Computed values

Q: What does DFT (LDA) give for wz-Al0.67Sc0.33N with a cation-site In concentration of 4.17% (zero external stress, single Al30Sc16In2N48 SQS cell, concerted ferroelectric switching via layered hexagonal geometry) (remark: the same calculation in r2SCAN+rVV10 missed its lab check; real films switch at far lower fields)?
A: The forward-switching intrinsic Ec, from the steepest gradient of the energy–polarization path is 9.2 MV/cm and the intrinsic coercive field for backward switching, from the steepest slope of the energy path is 9.6 MV/cm.